At the DFT-PBEsol level, Ag2In4BiSbS4 (C222) shows a softest optical mode frequency at q = 0 (negative if unstable) of 23.20 cm-1. According to PET-OMat-S (machine-learned potential), Nb4Ru2Mo3 (P-3m1) has a softest optical mode frequency at q = 0 (negative if unstable) of 120.5 cm-1.